Simulation summary

Q: What does r2SCAN ΔSCF on r2SCAN+rVV10 geometries give for a surface Zr atom (bonded to 6 O, and to Cl of the adsorbate; 1.6 Å below the adsorbate-free surface's top heavy atom; one of 2 alike) beside intact adsorbed Cl2 on hydroxyl-covered monoclinic ZrO2(-111) with a bridging OH density of 4.5 × 10¹⁴ cm⁻² (θ = 0.75 nm⁻²) (remark: its lab check passed, but had no case like this; its calibration, in a metal, may not carry over; at best metastable, as a reacted form is lower; a bond of the surface opens; less sure for a transition metal in a compound)?
A: The binding energy Eb of the zirconium 3d5/2 level with respect to the vacuum level of the surface without adsorbates (calibrated to one measured line) is 185.88 eV.